Calculated properties

formula	symmetry	system	theory	remark	result
ordered RhGa0.5Al0.5	Fm-3m, cubic	-	r2SCAN	-	electrons per atom (filled shells, Al 3p) 2.0; band centre from the Fermi level (filled shells, Al 3p) -5.03 eV
C16H15FN4O	P-1, triclinic	-	r2SCAN+rVV10	-	electron mass (at 4° from [1−10]) 2.2 m_e; electron mass (at 11° from the normal to the ab plane) 12 m_e; electron mass (at 12° from [110]) 35 m_e
Fe5GaTi4	P4/mmm, tetragonal	-	r2SCAN	-	nearest neighbours (Ti–Fe) 2.50 Å; nearest neighbours (Fe–Ga) 2.52 Å
B4Ca2Co3Ir2	Fmmm, orthorhombic	-	r2SCAN	-	plasma frequency 2.98 eV; rms Fermi velocity 2.77 ×10⁵ m/s; resistivity times mean free path 17.5 ×10⁻¹⁶ Ω m²; lowest plasma frequency 2.62 eV; highest plasma frequency 3.54 eV; resistivity times mean free path along best axis 13.4 ×10⁻¹⁶ Ω m²
As4HfNi3PdZr2	Pm, monoclinic	-	r2SCAN	-	elastic constant (C11) 198 GPa; elastic constant (C12) 96.6 GPa; elastic constant (C13) 94.8 GPa; elastic constant (C22) 225 GPa; elastic constant (C23) 111 GPa; elastic constant (C33) 251 GPa
LiSe6Tl3Zr2	C2/m, monoclinic	-	r2SCAN+rVV10	-	field gradient Vzz (Li) -0.017 ×10²¹ V/m²; field gradient's asymmetry (Li) 0.37; quadrupole coupling size (Li) 0.016 MHz; highest NQR line (Li) 0.008 MHz; field gradient Vzz (Zr) -1.01 ×10²¹ V/m²; field gradient's asymmetry (Zr) 0.23
C13H17ClN4O	P-1, triclinic	-	r2SCAN+rVV10	-	mean Bader charge (C) 0.30 e; mean Bader charge (H) 0.14 e; mean Bader charge (O) -1.24 e; mean Bader charge (N) -1.07 e; mean Bader charge (Cl) -0.77 e
B2Co5Ti3	P4/mbm, tetragonal	-	r2SCAN	-	plasma frequency 2.57 eV; rms Fermi velocity 2.77 ×10⁵ m/s; resistivity times mean free path 22.8 ×10⁻¹⁶ Ω m²; lowest plasma frequency 1.05 eV; highest plasma frequency 4.19 eV; resistivity times mean free path along best axis 9.16 ×10⁻¹⁶ Ω m²
In6GaSn2	C2/m	-	r2SCAN	-	states at Fermi level with spin-orbit coupling 0.39 per eV per atom
P2S3Sc6Zn	C2/m, monoclinic	-	r2SCAN	-	electrons per atom (filled shells, Sc 3d) 2.0; band centre from the Fermi level (filled shells, Sc 3d) -2.89 eV; electrons per atom (filled shells, Zn 3d) 9.9; band centre from the Fermi level (filled shells, Zn 3d) -7.43 eV; electrons per atom (filled shells, P 3p) 4.1; band centre from the Fermi level (filled shells, P 3p) -3.40 eV
Cs2F6W	P-3m1, trigonal	-	r2SCAN with spin–orbit coupling	may be wrong, to judge by measurements	magnetic anisotropy constant -25.1 MJ/m³; magnetic anisotropy energy -27 meV per magnetic atom; spin magnetisation 0.14 T
KMgAsSe3	P21/m	-	r2SCAN+rVV10	-	electron density of states mass 0.63 m_e; effective density of conduction states at 300 K 1.2e+19 per cm³; distance to the next conduction band 0.89 eV; hole mass 0.80 m_e; hole density of states mass 3.3 m_e; effective density of valence states at 300 K 1.5e+20 per cm³
Sr2Sb2Se5	Ima2	-	r2SCAN+rVV10	-	electrons per atom (filled shells, Sb 5s) 1.8; band centre from the valence band top (filled shells, Sb 5s) -9.10 eV; electrons per atom (filled shells, Sb 5p) 2.6; electrons per atom (filled shells, Se 4p) 4.9; band centre from the valence band top (filled shells, Se 4p) -2.72 eV
Cr2NaO8Rb3	P-3m1, trigonal	-	r2SCAN	-	r2SCAN gap without the coupling 3.36 eV
Cu4P2Sr	R-3m, rhombohedral	-	r2SCAN	-	plasma frequency 2.87 eV; rms Fermi velocity 4.56 ×10⁵ m/s; resistivity times mean free path 29.5 ×10⁻¹⁶ Ω m²; lowest plasma frequency 2.59 eV; highest plasma frequency 3.00 eV; resistivity times mean free path along best axis 26.3 ×10⁻¹⁶ Ω m²
In3LiMg2	Cmmm, orthorhombic	-	r2SCAN	-	wavelength (dip in reflectance) 650 nm; reflectance (dip in reflectance) 65 %
C20H26N10O14	P-1	-	r2SCAN+rVV10 shifted to the HSE06 gap	-	refractive index at 589 nm (at 15° from a) 1.59; refractive index at 589 nm (nearly perpendicular to the ac plane) 2.07; refractive index at 589 nm (at 22° from c) 2.25
Au2Ge4La3Zn2	Immm, orthorhombic	-	r2SCAN	-	plasma frequency 2.76 eV; rms Fermi velocity 4.12 ×10⁵ m/s; resistivity times mean free path 31.1 ×10⁻¹⁶ Ω m²; lowest plasma frequency 1.80 eV; highest plasma frequency 3.25 eV; resistivity times mean free path along best axis 20.8 ×10⁻¹⁶ Ω m²
FI2U	R3m, rhombohedral	-	r2SCAN+rVV10	-	electrons per atom (filled shells, U 6d) 1.3; band centre from the valence band top (filled shells, U 6d) -4.63 eV; electrons per atom (filled shells, U 5f) 3.2; band centre from the valence band top (filled shells, U 5f) -0.26 eV; electrons per atom (filled shells, I 5p) 5.2; band centre from the valence band top (filled shells, I 5p) -3.44 eV
MoO(P2O7)	Pnma	-	r2SCAN	-	distance to the next valence band 0.00 eV
CF3LiO3S	P21/c, monoclinic	-	r2SCAN+rVV10 shifted to the HSE06 gap	-	onset of direct absorption at 1 per μm 9.21 eV; calculated onset above band gap 0.54 eV; onset of direct absorption at 10 per μm 9.65 eV; direct absorption at 589 nm 0.00 per μm; efficiency of an ideal solar cell 0.5 μm thick by direct absorption 0.0 %
Ru2TaIn	P4/mmm	-	r2SCAN	-	states at the Fermi level 0.27 per eV per atom
IrPdTiZn	I-4m2, tetragonal	-	r2SCAN	-	field gradient Vzz (Ti) -0.72 ×10²¹ V/m²; field gradient's asymmetry (Ti) 0.00; quadrupole coupling size (Ti) 4.30 MHz; highest NQR line (Ti) 0.922 MHz; field gradient Vzz (Pd) 4.23 ×10²¹ V/m²; field gradient's asymmetry (Pd) 0.00
Ga4NiZn	I4/mcm, tetragonal	-	r2SCAN	-	interband ε2 (3 eV) 23; interband ε2 (5 eV) 5.7
IrNNb3	Cmcm, orthorhombic	-	r2SCAN	-	electrons per atom (filled shells, Nb 4d) 3.9; band centre from the Fermi level (filled shells, Nb 4d) -3.00 eV; electrons per atom (filled shells, Ir 5d) 7.8; band centre from the Fermi level (filled shells, Ir 5d) -3.66 eV; electrons per atom (filled shells, N 2p) 4.0; band centre from the Fermi level (filled shells, N 2p) -6.30 eV
PRuZn	Pnma, orthorhombic	-	r2SCAN	-	mean Bader charge (Ru) -0.17 e; mean Bader charge (Zn) 0.56 e; mean Bader charge (P) -0.39 e
Sb2ScY2	P4/mbm, tetragonal	-	r2SCAN+rVV10	-	log moment slope with log volume 0.71; hydrostatic bulk modulus 71.3 GPa
F4KNp	Cmmm, orthorhombic	Mössbauer signal from 237Np nuclei	r2SCAN	-	isomer shift against NpAl2 (Np) 38 mm/s
AgZn4	Immm	-	r2SCAN	-	nearest neighbours (Zn–Zn) 2.66 Å; nearest neighbours (Ag–Zn) 2.75 Å
tavorite-type FeHO5S	-	-	r2SCAN+U	-	gap slope with pressure 9.3 meV/GPa; calculated gap slope with log volume -0.66 eV; calculated least direct gap slope with log volume -0.70 eV; log moment slope with log volume 0.04; hydrostatic bulk modulus 70.7 GPa
C16H39NaO6Si3	R3, rhombohedral	-	r2SCAN+rVV10	-	electrons per atom (filled shells, O 2p) 4.5; band centre from the valence band top (filled shells, O 2p) -4.77 eV
B4LaTa	P6/mmm, hexagonal	-	r2SCAN	-	nearest neighbours (B–B) 1.81 Å; nearest neighbours (Ta–B) 2.45 Å; nearest neighbours (La–B) 2.90 Å